Mn5Al2C3 (space group R-3m, No. 166) / r2SCAN / calculated band gap 0.00 eV
Cr5Ir (space group P4/mmm), +3% biaxial strain in the (001) plane / AM05 (remark: doubtful: the smearing may have much effect on the result) / net magnetic moment μ 0.22 Bohr magnetons per atom